Calculated properties

At the HSE06 level, N on the O site neighboring Ta on the Hf site (N_O–Ta_Hf) in monoclinic hafnium dioxide (O site type: 3 × Hf at mean 2.08 Å, spin polarization 1 μB at q = +3 and 0 μB at q = +2, metastable minimum used for q = +2) (remark: one charge is never the lowest (negative U); the pair isn't bound at some charges; such barriers missed their lab check, and real ones can be far lower) shows a classical capture barrier from the configuration-coordinate curves (electron capture at charge +3) of 1.69 eV and a Marcus capture barrier (electron capture at charge +3) of 1.35 eV.
According to HSE06, Si on the Ga site neighboring a missing Ga atom (Si_Ga–V_Ga) in InGaZnO4 (IGZO) (P2/m) (ordered cations, spin moment of 1 μB in the -1 charge state and 0 μB in the -2 charge state, with the -1 state in a metastable geometry) (remark: one charge is never the lowest (negative U); such barriers missed their lab check, and real ones can be far lower) has a classical capture barrier from the configuration-coordinate curves (electron capture at charge -1) of 0.05 eV, a Marcus capture barrier (electron capture at charge -1) of 0.13 eV and a Marcus capture barrier (hole capture at charge -2) of 0.04 eV.
According to HSE06, Te on the As site neighboring a missing Ga atom (Te_As–V_Ga) in zinc-blende gallium(III) arsenide (F-43m) (total magnetic moment 1 μB for q = -1 and 0 μB for q = -2) (remark: from an extrapolated curve; such barriers missed their lab check, and real ones can be far lower) has a classical capture barrier from the configuration-coordinate curves (electron capture at charge -1) of 0.24 eV, a Marcus capture barrier (electron capture at charge -1) of 0.53 eV and a Marcus capture barrier (hole capture at charge -2) of 0.11 eV.
According to HISS, Sc on the Si site neighboring vanadium on the Si site in 4H-silicon carbide (P6_3mc) (kk configuration on Si sites, total magnetic moment 1 μ_B for q = +1 and 0 μ_B for q = 0, metastable configuration for q = 0) (remark: such barriers missed their lab check, and real ones can be far lower) has a classical capture barrier from the configuration-coordinate curves (hole capture at charge 0) of 0.02 eV and a Marcus capture barrier (hole capture at charge 0) of 0.02 eV.
According to r²SCAN, As on the O site (As_O) in monoclinic zirconium oxide (P2_1/c) (O site with 3 Zr ligands, mean bond length 2.09 Å, net spin moment 1 μB when the charge is 0 and 0 μB when it is -1) (remark: it has rearranged away from the named sites; one charge is never the lowest (negative U); the host also self-traps holes; from an extrapolated curve; such barriers missed their lab check, and real ones can be far lower) has a classical capture barrier from the configuration-coordinate curves (hole capture at charge -1) of 1.14 eV.
At the HSE06 level, Ga on the Al site neighboring a missing N atom (Ga_Al–V_N) in wurtzite aluminum nitride (total magnetic moment 1 μB for q = +2 and 0 μB for q = +1) (remark: such barriers missed their lab check, and real ones can be far lower) shows a classical capture barrier from the configuration-coordinate curves (hole capture at charge +1) of 0.01 eV and a Marcus capture barrier (hole capture at charge +1) of 0.02 eV.
According to HSE06, Mg on Ga's site next to a vacancy of Ga in wurtzite GaN (P63mc) (net spin 2 μB at charge 0 and 3 μB at charge -1, in a metastable form at charge 0) (remark: may be a broken-symmetry spin state; the spin is unsure; the carrier's state changes on the way, so the curve is extrapolated; the carrier changes its orbital on the way; from an extrapolated curve; such barriers missed their lab check, and real ones can be far lower) has a classical capture barrier from the configuration-coordinate curves (electron capture at charge 0) of 2.20 eV.
At the HSE06 level, Zr on Si's site next to interstitial O in α-quartz SiO2 (P3221) (net spin 2 μB at charge +2 and 1 μB at charge +1) (remark: it has rearranged away from the named sites; one vibration describes it poorly; such barriers missed their lab check, and real ones can be far lower) shows a classical capture barrier from the configuration-coordinate curves (hole capture at charge +1) of 0.40 eV.
According to r²SCAN, K on the Ga site (K_Ga) in beta-gallia (C2/m) (Ga site with 6 O ligands, mean bond length 2.00 Å, net spin moment 1 μB when the charge is +1 and 0 μB when it is 0) (remark: the same atoms are lower as another defect; the host also self-traps holes; from an extrapolated curve; such barriers missed their lab check, and real ones can be far lower) has a classical capture barrier from the configuration-coordinate curves (hole capture at charge 0) of 0.04 eV and a Marcus capture barrier (hole capture at charge 0) of 0.08 eV.
According to HISS, Mg on the Ti site (Mg_Ti) in anatase titania (total magnetic moment 1 μB for q = -1 and 0 μB for q = -2) (remark: one charge is never the lowest (negative U); the carrier changes its orbital on the way; the host also self-traps holes; from an extrapolated curve; such barriers missed their lab check, and real ones can be far lower) has a classical capture barrier from the configuration-coordinate curves (hole capture at charge -2) of 0.00 eV.
According to HISS, Ti on the Hf site (Ti_Hf) in HfZrO4 (HZO) (Pc) (total magnetic moment 2 μB for q = +2 and 1 μB for q = +1) (remark: the same atoms are lower as another defect; the host also self-traps holes; such barriers missed their lab check, and real ones can be far lower) has a classical capture barrier from the configuration-coordinate curves (hole capture at charge +1) of 0.05 eV and a Marcus capture barrier (hole capture at charge +1) of 0.05 eV.